{"formula": "solid Zr(C8H14NO2)2(NEt2)2 (C8H14NO2 has SMILES COCCN=C(C)C=C(C)[O-])", "case": "molecular solid, P21/c, 4 f.u. per primitive cell", "xc": "rev-vdW-DF2", "mean Zr-O bond length [Å]": 2.091, "mean Zr-N bond length [Å]": 2.250, "shortest intermolecular H-H contact [Å]": 2.20, "shortest intermolecular C-H contact [Å]": 2.79, "shortest intermolecular O-H contact [Å]": 2.68}